formula  case  method  remark  result
amorphous 1:1:4 indium-gallium-zinc oxide  Zn atom (bonded to 4 O; 2.92 Å from the defect) at an O vacancy (charge +2; the missing O was bonded to 2 In and 2 Zn; nearest metals Zn at 2.4 Å, In at 2.4 Å, In at 2.4 Å, Zn at 2.9 Å and Zn at 3.4 Å)  HSE06 on r²SCAN geometries  such values missed their lab check; a learned potential made the glass  QCC C_Q for Zn-67 -21.0 MHz
amorphous In-Ga-Zn oxide (In:Ga:Zn = 1:3:6)  Zn atom (bonded to 3 O; to 4 O without the defect; 2.33 Å from the defect) at an O vacancy holding one H (charge +1; as H on metal; the missing O was bonded to 1 Ga and 3 Zn; nearest metals Zn at 1.8 Å, Zn at 1.9 Å, Zn at 2.3 Å, Ga at 2.8 Å and Zn at 3.3 Å)  HSE06 on r²SCAN geometries  such values missed their lab check; a learned potential made the glass  QCC C_Q for Zn-67 47.8 MHz
amorphous 1:3:2 indium-gallium-zinc oxide  Zn atom (bonded to 4 O at 1.93 to 2.05 Å) (the higher in coupling of 2 such), pristine, quenched model 2  LAK on r²SCAN geometries  such values missed their lab check; a learned potential made the glass  QCC C_Q for Zn-67 26.0 MHz
low-density a-InGaZnO₄ model with ρ = 5.53 g·cm⁻³  Zn atom (bonded to 5 O; to 4 O without the defect; 3.63 Å from the defect) at interstitial H (charge -1; as H on metal; nearest metals Zn at 1.7 Å, Ga at 1.8 Å, Zn at 2.2 Å, Ga at 2.9 Å and Ga at 3.1 Å)  r2SCAN  such values missed their lab check; a learned potential made the glass; usually not the lowest form at this charge  QCC C_Q for Zn-67 -25.1 MHz; quadrupole asymmetry parameter η 0.24
amorphous In-Zn-O with In:Zn = 1:2  Zn atom (bonded to 4 O; 3.90 Å from the defect) at an O vacancy holding two H (charge 0; as two H on metals; the missing O was bonded to 4 In; nearest metals In at 2.3 Å, In at 2.6 Å, In at 2.6 Å, In at 2.8 Å and Zn at 3.0 Å)  r2SCAN  such values missed their lab check; a learned potential made the glass  QCC C_Q for Zn-67 14.4 MHz; quadrupole asymmetry parameter η 0.85
amorphous 1:1:2 indium-gallium-zinc oxide  Zn atom (bonded to 4 O at 1.97 to 2.04 Å), pristine, quenched model 4  r2SCAN  such values missed their lab check; a learned potential made the glass  QCC C_Q for Zn-67 28.1 MHz; quadrupole asymmetry parameter η 0.29
amorphous 2:1:2 indium-gallium-zinc oxide  Zn atom (bonded to 4 O at 1.90 to 2.07 Å), pristine, quenched model 4  LAK on r²SCAN geometries  such values missed their lab check; a learned potential made the glass  QCC C_Q for Zn-67 -24.0 MHz
amorphous In-Zn-O with In:Zn = 1:5  Zn atom (neighbours O at 1.92, 2.05 and 2.05 Å; H at 1.66 Å; nearest metal Zn at 2.72 Å; 1.66 Å from the defect) at an O vacancy holding one H (charge -1; as H on metal; the missing O was bonded to 1 In and 3 Zn; nearest metals Zn at 1.8 Å, Zn at 2.2 Å, In at 2.3 Å, Zn at 2.5 Å and Zn at 3.1 Å)  HSE06 on r²SCAN geometries  such values missed their lab check; a learned potential made the glass; it may ionize in a larger cell; metals trap two of the electrons, and in HSE06 such forms are almost never as stable as charge +1  QCC C_Q for Zn-67 -12.6 MHz; quadrupole asymmetry parameter η 0.75
amorphous 4:2:3 indium-gallium-zinc oxide  Zn atom (bonded to 4 O; to 5 O without the defect; 2.43 Å from the defect) at an O vacancy holding one H (charge +1; as H on metal; the missing O was bonded to 3 In and 1 Zn; nearest metals In at 2.1 Å, In at 2.3 Å, Zn at 2.4 Å, In at 2.7 Å and Zn at 3.1 Å)  r2SCAN  such values missed their lab check; a learned potential made the glass  QCC C_Q for Zn-67 38.6 MHz; quadrupole asymmetry parameter η 0.77
amorphous Ga-Zn-O with Ga:Zn = 1:5  Zn atom (bonded to 4 O at 1.89 to 2.10 Å) (the higher in coupling of 2 such), pristine, quenched model 2  LAK on r²SCAN geometries  such values missed their lab check; a learned potential made the glass  QCC C_Q for Zn-67 26.8 MHz
amorphous In-Zn-O with In:Zn = 1:3  Zn atom (bonded to 4 O; 2.68 Å from the defect) (the lower in coupling of 2 such) at interstitial H (charge +1; as a hydroxyl; nearest metals Zn at 2.5 Å, Zn at 2.5 Å, Zn at 2.5 Å, Zn at 2.6 Å and Zn at 2.7 Å)  HSE06 on r²SCAN geometries  such values missed their lab check; a learned potential made the glass; the sign means little, as η is near 1  QCC C_Q for Zn-67 -17.2 MHz
amorphous 3:1:2 indium-gallium-zinc oxide  Zn atom (bonded to 4 O at 1.91 to 2.21 Å), pristine, quenched model 1  r2SCAN  such values missed their lab check; a learned potential made the glass  QCC C_Q for Zn-67 -17.7 MHz; quadrupole asymmetry parameter η 0.86
amorphous Ga-Zn oxide (Ga:Zn = 1:2)  Zn atom (bonded to 4 O; 2.51 Å from the defect) at interstitial H (charge +1; as a hydroxyl; nearest metals Ga at 2.4 Å, Zn at 2.5 Å, Zn at 2.6 Å, Ga at 2.8 Å and Zn at 3.1 Å)  r2SCAN  such values missed their lab check; a learned potential made the glass  QCC C_Q for Zn-67 -18.6 MHz; quadrupole asymmetry parameter η 0.20